HSE06-D3(BJ)//r²SCAN+rVV10 run on (001)-(2×1) surface of Si, clean away from the reaction site, reaction Br* + H* → HBr(g) (recombinative desorption) at the two atoms of one dimer (Si-Br and Si-H), cell cross-section 2.36 nm² parallel to the surface (remark: not checked against measurements) finished: reaction energy including product desorption = 2.97 eV
LDA on r²SCAN+rVV10 geometries run on a free-standing (001) film of 6 cation layers cut from β (C2/m) Ga2O3, indexed on a 12.2 × 3.0 × 5.8 Å cell, 2×1 cell, with 4 H2O taken up on each face per 37 Å² cell (remark: not checked against measurements) finished: energy relative to the bulk β (C2/m) phase and free H2O at 0 K = -255.6 meV per cation
BEEF-vdW on rev-vdW-DF2 geometries run on bare W(110) substrate, ordered monolayer of the thiol C6H5F9S (R-SH → RS* + ½ H2, R = 1H,1H,2H,2H-perfluorohexyl), packing density 2.83 molecules/nm², 1 per supercell (remark: this kind of calculation missed its lab check; such changes were mostly too negative) finished: work function shift relative to the uncoated surface = -0.13 eV
r²SCAN with half a core hole run on amorphous indium-zinc oxide (1:3 In:Zn), O atom (neighbours Zn at 1.95 Å (which has 5 O), Zn at 1.96 Å (4 O), Zn at 1.97 Å (5 O), Zn at 1.97 Å (4 O)), pristine structure from quench run 2, 1 eV line broadening, absolute energy scale set by the measured peak of ZnO (remark: such values missed their lab check; a learned potential made the glass) finished: photon energy at which the O K-edge absorption cross section first reaches 0.25 Mb = 532.17 eV, O K-edge XAS intensity-weighted average energy (IWAE, 528–548 eV) = 539.02 eV, O K-edge XAS peak position (1st of 2 peaks) = 537.2 eV, photon energy of O K-edge absorption peak 2 of 2 = 543.4 eV
HSE06 on r²SCAN+rVV10 geometries run on polar orthorhombic (Pca21) HfO2 with Mn on 6.25% of the cation sites and compensating vacancies on 3.12% of the O sites, stress-free, one quasi-random Hf30Mn2O62 cell, lowest unconstrained path found for polarization reversal in 32 formula units (remark: not checked against measurements) finished: ΔEsw (switching barrier) = 41.1 meV per formula unit
DLPNO-CCSD(T)/CBS//B3LYP-D4 plus ωB97M-V/SMD solvation run on hydrolysis of the Ge-H bond of GeH(SiH3)F-H (SiGe cluster model) in water, associative pathway in pure water, 3 extra explicit H2O (remark: this method missed its lab check; ωB97M-V's barriers for Ge and SiGe are far above those from measured etch rates) finished: effective activation Gibbs energy at 25 °C (maximum rise above the lowest preceding minimum, reactants included) = 156.0 kJ/mol, base-10 logarithm of the per-bond Eyring rate (s⁻¹) in neat water at 25 °C = -14.5
r²SCAN+rVV10 run on Ti dopant on the Zr site at the 180° (010) domain wall in orthorhombic Pca2_1 ZrO2, DW type: tetragonal pattern conserved with no polar-layer offset, charge: 0, defect position in nonpolar parent cell: (0, 0, 0), DW area per defect: 54 Å² finished: smallest Ti bond length, most stable domain-wall configuration = 1.87 Å, Bader charge of Ti at its most stable site at the domain wall = 2.36 e, smallest Ti bond length, lower-energy domain = 1.86 Å, AIM charge of Ti (Bader partitioning) in the domain of lowest energy = 2.36 e
r²SCAN+rVV10 run on vitreous Al2SiO5, one N2 molecule, energetically preferred site in one glass model, centered 2.49 Å from the nearest atom of the unperturbed network, closest approach N–O at 2.60 Å (remark: not checked against measurements; a learned potential made the glass; bonds of the glass change; counted from a lower form of the glass) finished: solution energy E_sol (gas-phase reference, negative = bound) = 0.50 eV, ZPE term in the dissolution energy = 0.06 eV
RPBE + defect scattering theory run on ZrSi2 (zirconium disilicide) [Cmcm], substitutional F (F_Si) in the off-centre configuration, Wyckoff 4c site of Si, shortest interatomic distance 2.39 Å (to Si) (remark: not checked against measurements; another form has nearly the same energy) finished: orientationally averaged specific residual resistivity (dilute limit) = 43.6 μΩ cm per at.%
r²SCAN+rVV10 run on hydroxylated cubic bixbyite Y2O3(111) with 3.1 bridging OH groups per nm², reaction O-H* + MoO2Cl2 → O-MoO2Cl* + HCl (first ligand exchange), cell cross-section 1.94 nm² parallel to the surface finished: qB(reacting O, TS) = -1.16 e, qB(reacting H, TS) = 0.57 e, qB(reacting Mo, TS) = 2.59 e, qB(reacting Cl, TS) = -0.70 e
r²SCAN+rVV10 run on β-Si3N4(0001) surface with 6.0 NH2 and 6.0 NH groups per nm², F atom (in F5W; bonded to W; F-W 1.92 Å) of the adsorbed product of the step N-H* + WF6 → N-WF5* + HF, surface coverage 0.67 nm⁻² (remark: the product may have lower forms) finished: height relative to the topmost heavy atom of the surface before adsorption = 3.6 Å
RPBE//r²SCAN+rVV10 run on α-phase Al2O3(0001) surface after hydroxylation, with an areal density of bridging OH of 15.3 nm⁻², reaction O-H* + O-WF5* → (O)2WF4* + HF (later ligand exchange; following O-H* + WF6 → O-WF5* + HF; the grafted W is bonded to one O of the surface), cell cross-section 1.37 nm² parallel to the surface (remark: not checked against measurements) finished: reaction energy including product desorption = 0.41 eV, ΔEr to the adsorbed product state, prior to desorption = 0.02 eV, ΔE_des of the gaseous product = 0.39 eV
harmonic transition-state theory on RPBE//rev-vdW-DF2 run on Cl elimination from cyclo[C(CH3)(SiCl)CHCHCHCH]* to give cyclo[C(CH3)(Si)CHCHCHCH]* + Cl* on the Si-terminated (011) face of PtSi (b < a < c) (remark: the surface itself rearranges) finished: log10 k_fwd (s⁻¹) at 200 °C = 9.0, log10 k_fwd (s⁻¹) at 300 °C = 9.7, log10 k_fwd (s⁻¹) at 400 °C = 10.1
r²SCAN on r²SCAN+rVV10 geometries run on θ-TaN(0001), with a full layer of NH in the places of the next N, surface N atom (bonded to H and 3 Ta, and to Hf of the adsorbate; 0.1 Å above the adsorbate-free surface's top heavy atom; one of 2 alike) beside the adsorbed product of the step N-H* + HfCl4 → N-HfCl3* + HCl, surface coverage 1.12 nm⁻² (remark: an idealized termination; the product may have lower forms) finished: N Bader charge (ground state) = -1.57 e, net Bader charge of the core-ionized nitrogen atom, core-hole charge included = -1.38 e
optB88-vdW on rev-vdW-DF2 geometries run on clean (-111) surface of monoclinic HfO2, ordered monolayer of the carboxylic acid C19H38O2 (R-COOH → RCOO* + H*, R = octadecyl, H* on a surface anion), packing density 2.29 molecules/nm², 1 per supercell (remark: this kind of calculation missed its lab check; such changes were mostly too negative) finished: work function change upon coating (vacuum level shift, no band bending) = -1.43 eV
ωB97M-V//PBE0-D3(BJ) run on gas-phase reaction SeI2 + H2O → SeI(OH) + HI (remark: not checked against measurements) finished: reaction enthalpy change, ΔH_rxn (298 K) = 93.0 kJ/mol, ΔG_rxn at 298 K and 1 bar = 92 kJ/mol, ΔG_rxn at 500 K and 1 bar = 90 kJ/mol, ΔG_rxn at 700 K and 1 bar = 88 kJ/mol
PBEsol ΔSCF on r²SCAN+rVV10 geometries run on non-crystalline InGaZnO4 carrying 6.9 OH per nm² of surface, C atom (in C10H14InO4; bonded to 3 H and C; one of 4 alike) of the adsorbed product of the step O-H* + In(acac)3 → O-In(acac)2* + Hacac, surface coverage 0.86 nm⁻² (remark: its lab check passed, but had no case like this; one small patch, and a learned potential made the glass; the surface is metastable, as it has a lower form; the product may have lower forms) finished: C 1s binding energy (referenced to the vacuum level of the adsorbate-free surface, calibrated to one measured line) = 289.79 eV
B3LYP-D4/C-PCM run on second transition state in the aqueous oxidation of the Si-Ge bond of Si(GeH3)(OH)2-GeH3 (a cluster model of SiGe) by H2O2 with HF, 3 further explicit waters, etchant at 1 mol/L, its parts already together, multistep oxidation; at this point: Ge-O forms, Si-Ge breaks, O-O breaks and H transfer finished: Si-Ge bond distance (bond to the leaving group) = 2.527 Å, imag. freq. (abs. value) = 462 cm⁻¹
r²SCAN run on 4H-silicon carbide [P6_3mc], vacancy–boron complex (Va_C–B_Si), on the hexagonal site of C and the quasi-cubic site of Si, magnetic moment 0 μB at charge +1 and 1 μB at charge 0, metastable configuration at charge +1 (remark: such values missed their lab check) finished: PL band width W(0 K) for electron capture by the +1 state = 0.33 eV, luminescence band width at 0 K for capture of a hole by the defect with charge 0 = 0.38 eV
B3LYP-D4/C-PCM with no outer waters run on aqueous [Ni(SO3)(H2O)5] complex, octahedral, triplet, ligand bound by 1 O; ligand, in any protonation state: sulfite finished: O-H bond distance (most positive H) = 0.971 Å, ZPE = 354.6 kJ/mol, number of atoms directly bonded to the nickel atom = 6
GGA-PBEsol run on Li2CdGe [Fm-3m], r2SCAN structure (remark: the lattice has imaginary phonons at 295 K in one or more functionals) finished: Fermi velocity averaged over the Fermi surface = 9.93 ×10⁵ m/s
DFT-LDA run on aluminum-doped ZrO2, monoclinic P21/c polymorph, 6.25% cation-site substitution, 1.56% of O sites vacant as compensation, Zr30Al2O63 SQS supercell, one configuration, matched to the polar phase's (001) plane at -2% biaxial strain, own lowest-energy orientation (remark: not checked against measurements) finished: average low-frequency dielectric constant at constant strain = 19.2, clamped static out-of-plane κ for the long axis along the film normal and the 2-fold axis in the film plane = 16.5, average ion-clamped dielectric constant ε∞ = 5.21, minimum principal value of the static relative permittivity tensor at fixed strain = 15.8, intermediate principal clamped static permittivity ε^S = 19.9, largest principal static dielectric constant at fixed strain = 21.9
dielectric-dependent range-separated hybrid r²SCAN run on Cl on As's site in free-standing monolayer arsenene (buckled honeycomb) finished: stable charge state at midgap Fermi level = 0.00 e, highest accessible stable charge state q = 1 e, q_min (stable charge states) = -1 e
r²SCAN run on wurtzite-structure AlN with 4.17% of its cation sites occupied by Y, no applied stress, one quasirandom Al46Y2N48 supercell, lowest-energy route found for polarity inversion of 48 f.u., path unconstrained (remark: not checked against measurements) finished: ΔEsw (switching barrier) = 79.7 meV per formula unit